Calculations on a Si dangling bond (backed by two Si and one O) near the interface of SiO2 on Si(001) (1.2 Å into the Si from interface 1, total charge 0, reaction: Si• + HCl → Si-Cl + H) with HISS (remark: one path at one site in one model; the released atom ends up bonded, not free; an end point may not be fully relaxed; the path dips below its start; not checked against measurements) yield an energy of the initial state relative to the neutral dangling bond alone and HCl in the gas of 0.43 eV.